First-principles data

Crystal, System, Method, Remark, Nuclear quadrupole coupling constant C_Q of ¹⁷O [MHz]
amorphous In-Zn-O with In:Zn = 1:1, "O atom (bonded to 2 In and 2 Zn; 2.68 Å from the defect) at an O vacancy holding two H (charge +2; as one H on metal and a hydroxyl; the missing O was bonded to 2 In and 2 Zn; nearest metals Zn at 1.9 Å, In at 2.1 Å, Zn at 2.6 Å, In at 3.0 Å and In at 3.6 Å)", LAK on r2SCAN geometries, such values missed their lab check; a learned potential made the glass, 2.07